Calculated properties

r²SCAN+rVV10 run on BuNH2 adsorbed on bare θ-TaN(0001), ending in Ta, coverage 1.12 per nm², intact (remark: the surface is metastable, as it has a lower form) finished: closest bonding distance of adsorbate N to surface Ta = 2.29 Å, largest C-N bond length change, adsorbed minus free molecule = 0.027 Å, largest Δd(C-C) on adsorption = -0.013 Å, largest C-H bond length change, adsorbed minus free molecule = 0.012 Å